LDA gives AcAgOSe in P4/nmm (+0.5% biaxial strain in the (110) plane) a calculated band gap of 1.0 eV. PBEsol predicts that Sc6SnSiO2 in Fm-3m has a V/N of 16 A^3/atom. HSE06 predicts that rhombohedral HgGa4As4Te in R3m, No. 160 has a calculated band gap of 0.0 eV. SevenNet-l3i5 (machine-learned potential) gives In3AlP3Sb in Cm (remark: without LO-TO splitting) a highest-frequency Γ mode without LO–TO splitting of 387 cm^-1.